Sr2La2O5 (Cmcm); PBE0; cell volume per atom 17 Å^3/atom
(101)-oriented Ta₄BeAl surface (P4/mcc); r2SCAN meta-GGA; work function Φ 4.1 eV
Na₃InO₃ (P2₁/c); r2SCAN meta-GGA (remark: without LO-TO splitting); highest-frequency Γ mode without LO–TO splitting 692 cm^-1
SrIr4Ge2 (P42/mnm); r2SCAN meta-GGA; volumetric mass density 13.98 g/cm³; energy relative to the most stable decomposition products 69 meV per atom; cohesive energy 5.88 eV per atom; density of states at the Fermi level 0.32 per eV per atom
MgHgCd₂Se₄ (I-42m); r2SCAN meta-GGA; incompressibility 50 GPa
Sr₂Pd₂Au₁₅ (R-3m); r2SCAN meta-GGA; volumetric mass density 14.90 g/cm³; energy relative to the most stable decomposition products 24 meV per atom; cohesive energy 3.61 eV per atom; density of states at the Fermi level 0.30 per eV per atom
(210)-oriented BaRhP surface (P2₁3); r2SCAN meta-GGA; work function Φ 3.0 eV
SrGa₂O₄ (P2₁/m); Boltzmann equation in r2SCAN; wave-like tunneling fraction of the lattice thermal conductivity at 300 K from the Boltzmann transport equation with r2SCAN 5.04 %; max-to-min anisotropy ratio of the phonon thermal conductivity at 300 K from r²SCAN BTE calculations 1.62; κ_lat along the lowest-conductivity axis (T = 300 K, r²SCAN) 6.69 W m-1 K-1; average relative linewidth ⟨Γ/ω⟩ at 300 K from the r2SCAN phonon Boltzmann equation 2.25 %; isotropic average of the lattice thermal conductivity tensor at 300 K (Boltzmann transport, r2SCAN meta-GGA) 8.77 W m-1 K-1
(100)-oriented BiInO₂ surface (P2₁/m); r2SCAN+rVV10; surface energy 0.8 J m-2
ZrTi₃N₄ (Cmmm); r2SCAN, Reuss's bound at 300 K; r2SCAN Reuss-averaged bulk modulus at 300 K 269.9 GPa
(31-1)-oriented Ca₆Al₂O surface (C2/m); r2SCAN meta-GGA; work function Φ 2.4 eV
Pd7ZnP2 (I4/mmm); r2SCAN meta-GGA; cell volume per atom 15 Å^3/atom
In₂TeS₂ (I4₁md); r2SCAN+rVV10; rigidity modulus 13 GPa; modulus of elasticity in tension 33 GPa
Ba₂GeSi₃O₁₀ (P2₁); a fit to the RPA's screening (on r2SCAN's bands); inverse screening length 1.36 Å⁻¹
β-Zr₂O(PO₄)₂, element: P, hole: whole; r2SCAN, with a whole hole; first inflection point of the P K-edge with a full core hole 2149.9 eV; position of the first P K-edge XANES peak (full core hole) 2153.1 eV; absorption cross-section at the first P K-edge peak with a full core hole 0.587 Mb; position of the most intense feature in the phosphorus K-edge spectrum calculated with a full 1s hole 2153.1 eV
Ho2Re2C3 (C2/m), (001) surface; DFT (PBEsol); surface energy 2.0 J m-2
Cu₂GeTe₂Se (Cmc2₁); HSE06 hybrid DFT; calculated E_gap 0.4 eV
AcHg₂O (P2₁/m); r2SCAN meta-GGA; cell volume per atom 25 Å^3/atom
(01-12)-oriented LN-type ZnSnO₃ surface; DFT (PBEsol) (remark: may be polar); surface energy 1.4 J m-2
(110)-oriented Cu₄AgSn surface (F-43m); r2SCAN meta-GGA; work function Φ 4.3 eV
Mn₄H₇ (P2₁/m), temperature: 300, grain: 20; Boltzmann equation in r2SCAN+rVV10 (remark: without scattering by spins); isotropic average of the lattice thermal conductivity tensor at 300 K (Boltzmann transport, r2SCAN meta-GGA) 3.74 W m-1 K-1; lattice thermal conductivity along the least conductive direction at 300 K (BTE, r2SCAN) 3.32 W m-1 K-1; max-to-min anisotropy ratio of the phonon thermal conductivity at 300 K from r²SCAN BTE calculations 1.24; average lattice thermal conductivity at 300 K for a grain size of 20 nm (r2SCAN+rVV10) 1.89 W m-1 K-1
K2SO3 (P-3m1); G0W0@r2SCAN; onset energy of fast electron-initiated impact ionization (G0W0) 9.59 eV; calculated Eg (G0W0, as used in the ionization rates) 8.35 eV; hot-electron lifetime 15 eV above the conduction band edge (G0W0) 2.01 fs
(0001)-oriented In₂Sb₂Se₅ surface (P-3m1); r2SCAN+rVV10; work function Φ 4.7 eV
YInSe3 (R3m); AMSET (on HSE06's bands); μn (photodiode) 126.7 cm²/Vs; hole drift mobility in the photodiode 20.9 cm²/Vs
(0001)-oriented Ti₃Co₄Cu surface (R-3m); r2SCAN meta-GGA; surface energy 2.6 J m-2
FeVMoO₇ (P-1); r2SCAN+U (remark: without scattering by spins); κph,a (300 K, r2SCAN+U BTE) 1.84 W m-1 K-1; κ_lat,b (300 K, BTE, r²SCAN+U) 1.17 W m-1 K-1; r²SCAN+U Boltzmann transport lattice thermal conductivity κ_lat along [001] at 300 K 1.56 W m-1 K-1; lattice thermal conductivity along the most conductive direction at 300 K (BTE, r2SCAN+U) 1.99 W m-1 K-1; orientation-averaged κph at 300 K with all elements monoisotopic (Boltzmann transport, r2SCAN with a Hubbard U correction) 1.53 W m-1 K-1
TaBe3 (R-3m); r2SCAN meta-GGA; cell volume per atom 10 Å^3/atom
GeAs4S7 (P-3m1); r2SCAN with the gap of HSE06, with independent particles; optical constant k of the film at 193 nm 1.94; film refractive index at 193 nm 0.90
GeTe₂ (I-42d); r2SCAN+rVV10; r2SCAN-BTE κl ∥ a at 300 K 1.04 W m-1 K-1; component of the lattice thermal conductivity tensor along b at 300 K (DFT-r2SCAN, BTE) 1.04 W m-1 K-1; κph ∥ c (300 K, BTE, r2SCAN) 1.77 W m-1 K-1; phonon mean free path at 50% cumulative lattice thermal conductivity at 300 K (BTE, r2SCAN) 15.0 nm; isotopically pure average lattice thermal conductivity at 300 K (r2SCAN, BTE) 1.31 W m-1 K-1; relative weight of four-phonon processes in the scattering of heat-conducting phonons at 300 K (r2SCAN Boltzmann transport) 13.6 %
La₃Se₄ (I-43d); r2SCAN meta-GGA; incompressibility 68 GPa
WO(PO₄) (Pna2₁); r2SCAN+U; heat of formation -2.3 eV per atom
(100)-oriented KRh₄Sb₁₂ surface (Im-3); r2SCAN meta-GGA; surface energy 0.7 J m-2